Simulation summary

Q: What does r²SCAN give for Ca4Sn4Te7Se [P4mm]?
A: The density is 5.22 g/cm³, the energy above competing phases is 39 meV/atom and the cohesive energy is 3.59 eV/atom.

Q: What does r²SCAN give for MgPdCl4 [P-1]?
A: The density is 3.18 g/cm³, the energy above competing phases is 35 meV/atom and the cohesive energy is 3.20 eV/atom.

Task: estimate the r2SCAN+rVV10 result for Sn13Te10S3 [R3].
Answer: density 6.11 g/cm³, energy above competing phases 40 meV/atom and cohesive energy 3.35 eV/atom

Task: estimate the r2SCAN+rVV10 result for Sc2SnSe4 [R-3m].
Answer: density 4.96 g/cm³, energy above competing phases 102 meV/atom and cohesive energy 4.69 eV/atom

Q: What does r²SCAN give for Al2SeO6 [P42/mnm]?
A: The density is 4.76 g/cm³, the energy above competing phases is 34 meV/atom and the cohesive energy is 5.06 eV/atom.

Q: What does MS2 give for Ca3LaSn4 [Pmm2]?
A: The density is 4.93 g/cm³ and the states at Fermi level is 0.59 per eV per atom.

Task: estimate the r²SCAN result for YGeSi [Cmcm].
Answer: density 5.02 g/cm³, energy above competing phases 68 meV/atom, cohesive energy 4.83 eV/atom and states at Fermi level 0.41 per eV per atom

Q: What does r2SCAN+rVV10 give for HgAlSbTe [R3m]?
A: The density is 6.26 g/cm³ and the cohesive energy is 2.66 eV/atom.

Q: What does r2SCAN+rVV10 give for CdTe [Pm-3n]?
A: The density is 4.60 g/cm³, the energy above competing phases is 153 meV/atom and the cohesive energy is 2.28 eV/atom.
Measurements on CdTe (F-43m) find a cohesive energy of 99 kcal/mol. Measurements on CdTe (cubic, F-43m) find a density of 5.85 g/cm³.

Task: estimate the r²SCAN result for B19 Mg0.5Cd0.5.
Answer: density 5.47 g/cm³, energy above competing phases -20 meV/atom, cohesive energy 1.50 eV/atom and states at Fermi level 0.27 per eV per atom

Q: What does r²SCAN give for Li6Al5NbO12 [R3m]?
A: The density is 3.86 g/cm³ and the cohesive energy is 5.73 eV/atom.

Q: What does r²SCAN give for ZrNiBeB [Cmcm]?
A: The density is 6.15 g/cm³, the cohesive energy is 5.56 eV/atom and the states at Fermi level is 0.564 per eV per atom.